Calculated properties

DFT-LDA run on hafnium molybdenum vanadium carbide (HfMoVC2) (space group R3m) (remark: doubtful: it includes the strain energy of another functional's geometry) finished: formation energy = -0.50 eV per atom
DFT-LDA run on scandium yttrium aluminum oxide (Sc2YAlO6) (space group P-6m2), P = 16 GPa finished: volume = 11.0 Å³ per atom